DFT results

compound & symmetry & system & functional & remark & defect formation energy [eV] \\
\hline
AsP$_{5}$ & - & V$_{P}^{0}$ defect (site 4 of 5) in a sheet, 30-atom supercell, As-rich conditions & r2SCAN meta-GGA & - & 1.8 \\
SnGe3SeTe3 & R3m & neutral Te vacancy (next to 6 Ge), 32-atom cell, from the pure elements & HSE06 hybrid DFT & doubtful: it includes the strain energy of another functional's geometry & 2.2 \\
β-PtO2 & Pnnm & neutral H interstitial, 24-atom cell, O-rich & DFT (PBEsol) & - & -0.3 \\
CaPbSn$_{2}$O$_{6}$ & Amm2, no. 38 & Pb$_{Sn}^{0}$ defect, 30-atom supercell, referenced to the pure elements & DFT-LDA & doubtful: it includes the strain energy of another functional's geometry & 2.4 \\
Sc2ZrNiCu2Al3 & Amm2 & neutral Zr-on-Cu antisite, 36-atom cell, from the pure elements & r2SCAN+rVV10+SOC & doubtful: it includes the strain energy of another functional's geometry & 2.7 \\
SrAs & Immm & neutral As vacancy, 32-atom cell, Sr-rich & DFT (PBEsol) & - & -0.4 \\
BaPdP & P-6m2 & neutral Ba vacancy, 24-atom cell, from the pure elements & DFT (PBEsol) & - & 4.3 \\
Y$_{2}$Sc$_{4}$InN$_{7}$ & C2/m, no. 12 & V$_{N}^{0}$ defect (next to 5 Sc and 1 Y), 42-atom supercell, referenced to the pure elements & HSE06 hybrid DFT & doubtful: it includes the strain energy of another functional's geometry & 3.8 \\
Ti3VO8 & Immm & neutral Ti vacancy (site 2 of 2), 36-atom cell, from the pure elements & DFT (PBEsol) & - & 8.9 \\
TaW$_{2}$SnS$_{8}$ & P3m1, no. 156 & V$_{W}^{0}$ defect (site 1 of 2), 36-atom supercell, referenced to the pure elements & optB88-vdW & doubtful: it includes the strain energy of another functional's geometry & 5.0 \\
Lu5Sn3O & Fmmm & neutral O vacancy, 36-atom cell, from the pure elements & HSE06 hybrid DFT & doubtful: it includes the strain energy of another functional's geometry & 6.2 \\
ordered AlP$_{0.875}$As$_{0.125}$ & Amm2, no. 38 & As$_{i}^{0}$ defect, 32-atom supercell, referenced to the pure elements & DFT-LDA & doubtful: it includes the strain energy of another functional's geometry & 3.3 \\
Ba$_{5}$Ga$_{5}$Sn & P-6m2, no. 187 & Sn$_{Ga}^{0}$ defect (4-fold site), 33-atom supercell, referenced to the pure elements & DFT (PBEsol) & - & -0.1 \\
Au$_{12}$AgIn$_{3}$ & Amm2, no. 38 & In$_{Au}^{0}$ defect (site 2 of 6), 32-atom supercell, referenced to the pure elements & r2SCAN meta-GGA & - & -0.1 \\
ZrMnGa$_{5}$ & P4/mmm, no. 123 & Zr$_{Ga}^{0}$ defect (11-fold site), 28-atom supercell, referenced to the pure elements & DFT (PBEsol) & - & 0.2 \\
Hf$_{2}$Zr$_{2}$S$_{3}$Se$_{5}$ & P1, no. 1 & Zr$_{Hf}^{0}$ defect (next to 6 Se), 24-atom supercell, referenced to the pure elements & HSE06+D3(BJ) & doubtful: it includes the strain energy of another functional's geometry & 0.0 \\
Sr2Pd3InSn4 & P-4m2 & neutral Pd-on-Sn antisite (site 3 of 3), 30-atom cell, from the pure elements & HSE06 hybrid DFT & doubtful: it includes the strain energy of another functional's geometry & 0.3 \\
Nb14WRh & Cmmm & neutral He interstitial, 32-atom cell, from the pure elements & r2SCAN+SOC & doubtful: it includes the strain energy of another functional's geometry & 3.3 \\
K$_{2}$NbSnO$_{6}$ & Fm-3m, no. 225 & V$_{Nb}^{0}$ defect, 40-atom supercell, referenced to the pure elements & DFT (PBEsol) & - & 19.3 \\
CaAg$_{4}$P$_{2}$ & Cmmm, no. 65 & Ca$_{i}^{0}$ defect, 35-atom supercell, referenced to the pure elements & SevenNet-l3i5 (machine-learned potential) & - & 1.6 \\
SrAgO2 & P4/mmm & neutral H interstitial, 32-atom cell, from the pure elements & r2SCAN+D3(BJ)-ATM & doubtful & -0.6 \\
Mg$_{2}$Au$_{9}$ & P-1, no. 2 & V$_{Au}^{0}$ defect (site 2 of 5), 33-atom supercell, Mg-rich conditions & r2SCAN+SOC & doubtful: it includes the strain energy of another functional's geometry & 0.3 \\
Ti$_{7}$Nb$_{3}$Ga$_{3}$Sb$_{3}$ & P-62m, no. 189 & V$_{Ti}^{0}$ defect (15-fold site), 32-atom supercell, referenced to the pure elements & OFR2 & doubtful: it includes the strain energy of another functional's geometry & 1.6 \\
Sn$_{2}$Si$_{4}$C$_{3}$Ge$_{3}$ & Pm, no. 6 & V$_{Ge}^{0}$ defect (site 2 of 3), 24-atom supercell, referenced to the pure elements & r2SCAN meta-GGA & doubtful & 0.2 \\
HgSnSe & Cmme, no. 67 & Se$_{Sn}^{0}$ defect, 24-atom supercell, referenced to the pure elements & HSE06 hybrid DFT & doubtful: it includes the strain energy of another functional's geometry & 1.8 \\
Hg3Zn2SeTe4 & Imm2 & neutral Se-on-Te antisite (site 4 of 4), 30-atom cell, from the pure elements & r2SCAN+D3(BJ) & - & -0.3 \\
VNbO$_{4}$ & P-6m2, no. 187 & v$_{O}^{0}$ defect (4-fold site), 24-atom supercell, referenced to the pure elements & r2SCAN+D3(BJ) & doubtful: it includes the strain energy of another functional's geometry & 1.9 \\
Sc$_{3}$Co$_{2}$Ga & P4/mmm, no. 123 & Sc$_{Ga}^{0}$ defect, 24-atom supercell, referenced to the pure elements & SevenNet-0 (machine-learned potential) & - & 0.8 \\
Ti$_{3}$Cu$_{3}$S$_{8}$ & R-3m, no. 166 & V$_{Cu}^{0}$ defect (4-fold site), 28-atom supercell, referenced to the pure elements & PET-OMAD-S (machine-learned potential) & - & 1.0 \\
W4Mo3 & C2/m & neutral W vacancy (site 2 of 2), 28-atom cell, Mo-rich & HSE06 hybrid DFT & doubtful: it includes the strain energy of another functional's geometry & 4.2 \\
Ga$_{6}$AlSb$_{7}$ & P1, no. 1 & V$_{Ga}^{0}$ defect (site 3 of 6), 28-atom supercell, referenced to the pure elements & r2SCAN+SOC & doubtful: it includes the strain energy of another functional's geometry & 2.4 \\
Yb$_{2}$CdS$_{4}$ & I4$_{1}$/amd, no. 141 & Cd$_{S}^{0}$ defect, 28-atom supercell, referenced to the pure elements & SCAN+rVV10 & doubtful: it includes the strain energy of another functional's geometry & 6.9 \\